Calculated properties

formula; space group; method; result
orthorhombic Pt2RhGe; Fmmm, No. 69; r2SCAN; resistivity–mean free path product along the worst axis 17.9 ×10⁻¹⁶ Ω m²
monoclinic Ti5Nb2; C2/c, No. 15; r2SCAN; resistivity–mean free path product along the worst axis 19.2 ×10⁻¹⁶ Ω m²
rhombohedral Sc2Hf3Zn2; R3m, No. 160; r2SCAN; resistivity–mean free path product along the worst axis 33.1 ×10⁻¹⁶ Ω m²
orthorhombic RbPdPu2S4; Cmcm, No. 63; r2SCAN; "resistivity–mean free path product along the worst axis 986 ×10⁻¹⁶ Ω m²; current spin polarization 74 %"
monoclinic Pt2Bi; C2/m, No. 12; r2SCAN; resistivity–mean free path product along the worst axis 17.8 ×10⁻¹⁶ Ω m²
monoclinic Cu2PtGa; P2_1/m, No. 11; r2SCAN; resistivity–mean free path product along the worst axis 18.7 ×10⁻¹⁶ Ω m²
rhombohedral LaMgPt4Ga2; R-3m, No. 166; r2SCAN; resistivity–mean free path product along the worst axis 24.9 ×10⁻¹⁶ Ω m²
monoclinic La12Rh2Ir5; C2/m, No. 12; r2SCAN; resistivity–mean free path product along the worst axis 40.3 ×10⁻¹⁶ Ω m²
orthorhombic Ac2RhSi3; Fmmm, No. 69; r2SCAN; resistivity–mean free path product along the worst axis 68.2 ×10⁻¹⁶ Ω m²
SrIr4SnP2; P4/mmm; r2SCAN; resistivity–mean free path product along the worst axis 38.5 ×10⁻¹⁶ Ω m²
tetragonal CaLaPd5Ga2; P4/mmm, No. 123; r2SCAN; resistivity–mean free path product along the worst axis 24.2 ×10⁻¹⁶ Ω m²
hexagonal Ti4SiC2Sb; P-6m2, No. 187; r2SCAN; resistivity–mean free path product along the worst axis 20.0 ×10⁻¹⁶ Ω m²
monoclinic AgCu2TeS; P2_1/m, No. 11; r2SCAN; resistivity–mean free path product along the worst axis 50.4 ×10⁻¹⁶ Ω m²
monoclinic Rh5B2; C2/c, No. 15; r2SCAN; resistivity–mean free path product along the worst axis 16.1 ×10⁻¹⁶ Ω m²
tetragonal Mg5Rh4In; P4/mmm, No. 123; r2SCAN; resistivity–mean free path product along the worst axis 18.5 ×10⁻¹⁶ Ω m²
orthorhombic Sc2GaTe; Cmcm, No. 63; r2SCAN; resistivity–mean free path product along the worst axis 48.5 ×10⁻¹⁶ Ω m²